Simulation summary

compound	space group	method	band gap Eg neglecting spin-orbit coupling (r2SCAN) [eV]
AgPb2IBr4	No. 12	r2SCAN meta-GGA	2.78
Li2PbSnCl8	No. 2	r2SCAN meta-GGA	2.82
NbS2I2	C2/m	r2SCAN meta-GGA	1.52
C6H8Cl2N4O8	P21/c	r2SCAN meta-GGA	4.22
Bi3InO6	No. 148	r2SCAN meta-GGA	2.72
Zn4TeSe3	No. 215	r2SCAN meta-GGA	1.62
TlBaScF6	P312	r2SCAN meta-GGA	4.82
Tl2Cu2ZrS4	No. 12	r2SCAN meta-GGA	0.43